Task: estimate the r²SCAN result for Sc3RhZn8 (R3m).
Answer: energy of formation -0.4 eV per atom

Task: estimate the r²SCAN result for CaAg2ZrF8 (Pmmm).
Answer: electrons per atom (filled shells, Ag 4d) 10, band centre from the valence band top (filled shells, Ag 4d) -0.63 eV, electrons per atom (filled shells, Zr 4d) 1.4, band centre from the valence band top (filled shells, Zr 4d) -5.78 eV, electrons per atom (filled shells, F 2p) 5.7 and band centre from the valence band top (filled shells, F 2p) -4.16 eV